DFT results

The (110) surface of intermetallic MgTaRh2 in No. 123 (8.6 Å film) was studied in DFT (PBEsol), where its work function equals 4.5 eV.